First-principles data

Tl3Ga9O2S13 (P-6) was studied in r²SCAN, where its centroid of the Tl-projected phonon DOS equals 29 cm⁻¹, its centroid of the Ga-projected phonon DOS equals 193 cm⁻¹, its centroid of the O-projected phonon DOS equals 452 cm⁻¹ and its centroid of the S-projected phonon DOS equals 249 cm⁻¹.